Simulation summary

Compound & Symmetry & Case & Method & Surface energy [J/m²] \\
\hline
tricopper silicide (Cu$_{3}$Si) & P6$_{3}$/mmc, hexagonal & (0001) slab, thickness t = 6.1 Å & r2SCAN+D4 & 1.55 \\